{"compound": "krypton", "space_group": "Im-3m", "method": "vdW-DF3-opt1", "E − E_hcp [meV/atom]": 7.03}
{"compound": "bcc argon", "method": "CHGNet 0.3.0+D3(BJ) (machine-learned potential)", "E − E_hcp [meV/atom]": -4.69}
{"compound": "xenon", "space_group": "Im-3m", "method": "PET-OMat-S+D3(BJ) (machine-learned potential)", "E − E_hcp [meV/atom]": 5.72}